Calculated properties

NbF5 + HCl → NbClF4 + HF (gas-phase protonolysis)
functional: ωB97X-D3(BJ)
Nb–F interatomic distance for the bond that reacts in the first reactant: 1.87 Å
Mayer bond order of the first reactant's reacting niobium–fluorine bond: 0.93
net charge on the Nb atom in reactant 1 by Hirshfeld partitioning: 1.16 e
H–Cl bond length (reacting bond, second reactant): 1.28 Å
second-reactant Mayer bond order for the H–Cl bond that undergoes reaction: 0.99

gaseous NbF4(NCO)⁺, doublet, cation of: tetrafluoro(isocyanato)niobium
functional: ωB97X-D3(BJ)
Nb–F distance (center to ligand): 1.800 Å
distance between the niobium and nitrogen atoms: 2.312 Å
smallest F–Nb–F bond angle: 98 degrees
∠(F–Nb–F)_max: 120 degrees
smallest F–Nb–N bond angle: 79 degrees
maximum F-Nb-N angle: 176 degrees

gaseous NbF2Cl2⁺, singlet, cation of: dichlorodifluoroniobium
functional: ωB97X-D3(BJ)
Nb–F distance (center to ligand): 1.794 Å
Nb–Cl distance (center to ligand): 2.183 Å
∠Cl–Nb–Cl: 109 degrees
Cl–Nb–F angle: 109 degrees
∠F–Nb–F: 111 degrees

gaseous NbFCl3⁻, triplet, anion of: trichlorofluoroniobium
functional: ωB97X-D3(BJ)
distance between the niobium and fluorine atoms: 1.928 Å
Nb–Cl distance (center to ligand): 2.389 Å
∠Cl–Nb–Cl: 107 degrees
smallest Cl–Nb–F bond angle: 111 degrees
maximum Cl-Nb-F angle: 112 degrees

gaseous NbFCl2⁻, quartet, anion of: dichlorofluoroniobium
functional: ωB97X-D3(BJ)
distance between the niobium and fluorine atoms: 1.954 Å
Nb–Cl distance (center to ligand): 2.413 Å
∠Cl–Nb–Cl: 125 degrees
Cl–Nb–F angle: 117 degrees

the transition state of the gas-phase abstraction NbF5 + SiH3 → NbF4 + SiH3F, doublet path
functional: ωB97X-D3(BJ)
r(Nb–F) for the bond being broken: 1.96 Å
Nb–F Mayer BO (bond being broken): 0.69
incipient Si–F bond distance: 2.42 Å
MBO(Si···F) for the bond being formed: 0.16

prereaction complex for gas-phase formation of Nb(HCOO)F4 and HF from NbF5 and HCOOH by protonolysis, 2S+1 = 1
functional: ωB97X-D3(BJ)
length of the Nb–F bond that is cleaved in the reaction: 1.94 Å
Mayer bond order of the Nb–F bond broken in the reaction: 0.71
length of the H–O bond that is cleaved in the reaction: 1.00 Å
Mayer bond order of the H–O bond broken in the reaction: 0.89
separation of the niobium and oxygen atoms between which the reaction forms a bond: 2.23 Å
Mayer bond order of the Nb–O bond formed in the reaction: 0.33

NbF5 + CH3OH → Nb(CH3O)F4 + HF (gas-phase protonolysis)
functional: ωB97X-D3(BJ)
Nb–F interatomic distance for the bond that reacts in the first reactant: 1.87 Å
Mayer bond order of the first reactant's reacting niobium–fluorine bond: 0.93
net charge on the Nb atom in reactant 1 by Hirshfeld partitioning: 1.16 e
H–O bond length (reacting bond, second reactant): 0.96 Å
second-reactant Mayer bond order for the H–O bond that undergoes reaction: 0.98

intermediate in the gas-phase ligand metathesis NbF5 + AlH3 → NbHF4 + AlH2F, S = 0, new bonds formed and old bonds not yet broken
functional: ωB97X-D3(BJ)
length of the Nb–F bond that is cleaved in the reaction: 2.11 Å
Mayer bond order of the Nb–F bond broken in the reaction: 0.35
length of the Al–H bond that is cleaved in the reaction: 1.74 Å
Mayer bond order of the Al–H bond broken in the reaction: 0.39
separation of the niobium and hydrogen atoms between which the reaction forms a bond: 1.91 Å
Mayer bond order of the Nb–H bond formed in the reaction: 0.56

reactant adduct of the vapor-phase abstraction step NbF5 + SiH3 → NbF4 + SiH3F, S = 1/2
functional: ωB97X-D3(BJ)
length of the Nb–F bond that is cleaved in the reaction: 1.87 Å
Mayer bond order of the Nb–F bond broken in the reaction: 0.93
separation of the silicon and fluorine atoms between which the reaction forms a bond: 3.12 Å
Mayer bond order of the Si–F bond formed in the reaction: 0.00

transition state for gas-phase ligand exchange between NbF5 and SiCl4 to give NbClF4 and SiCl3F, singlet reaction channel
functional: ωB97X-D3(BJ)
r(Nb–F) for the bond being broken: 2.13 Å
Nb–F Mayer BO (bond being broken): 0.32
r(Si–Cl) for the bond being broken: 2.38 Å
Si–Cl Mayer BO (bond being broken): 0.59
incipient Nb–Cl bond distance: 2.48 Å
MBO(Nb···Cl) for the bond being formed: 0.65

complex of NbHF4 with AlH2F formed when NbF5 and AlH3 exchange ligands in the gas phase, 2S+1 = 1
functional: ωB97X-D3(BJ)
length of the Nb–F bond that is cleaved in the reaction: 3.90 Å
Mayer bond order of the Nb–F bond broken in the reaction: 0.00
length of the Al–H bond that is cleaved in the reaction: 3.56 Å
Mayer bond order of the Al–H bond broken in the reaction: 0.00
separation of the niobium and hydrogen atoms between which the reaction forms a bond: 1.71 Å
Mayer bond order of the Nb–H bond formed in the reaction: 0.98